Calculated properties

HSEsol run on w-AlN, pair made of Mg incorporated on the Al sublattice and Ge incorporated on the Al sublattice, in its lowest form at each charge (remark: not checked against measurements) finished: lowest principal value of the elastic dipole (positive if it expands the crystal) (charge 0) = 6.0 eV, middle principal value of the elastic dipole (positive if it expands the crystal) (charge 0) = 6.5 eV, highest principal value of the elastic dipole (positive if it expands the crystal) (charge 0) = 7.2 eV
DD-r²SCAN run on B4 ZnO, vanadium incorporated on the Zn sublattice, in its lowest form at each charge (remark: not checked against measurements) finished: lowest principal value of the elastic dipole (positive if it expands the crystal) (charge +3, Fermi level at the valence band top) = 11.3 eV, middle principal value of the elastic dipole (positive if it expands the crystal) (charge +3, Fermi level at the valence band top) = 15.3 eV, highest principal value of the elastic dipole (positive if it expands the crystal) (charge +3, Fermi level at the valence band top) = 15.3 eV
DD-r²SCAN run on sapphire (Al2O3), pair made of N incorporated on the O sublattice and Hf incorporated on the Al sublattice, in its lowest form at each charge (remark: not checked against measurements) finished: lowest principal value of the elastic dipole (positive if it expands the crystal) (charge 0) = 18.2 eV, middle principal value of the elastic dipole (positive if it expands the crystal) (charge 0) = 22.1 eV, highest principal value of the elastic dipole (positive if it expands the crystal) (charge 0) = 23.9 eV
DFT (r2SCAN) run on cubic BN, pair made of Si incorporated on the B sublattice and O incorporated on the N sublattice, in its lowest form at each charge (remark: the pair may not be bound; not checked against measurements) finished: lowest principal value of the elastic dipole (positive if it expands the crystal) (charge +2, Fermi level at the valence band top) = 16.4 eV, middle principal value of the elastic dipole (positive if it expands the crystal) (charge +2, Fermi level at the valence band top) = 20.9 eV, highest principal value of the elastic dipole (positive if it expands the crystal) (charge +2, Fermi level at the valence band top) = 20.9 eV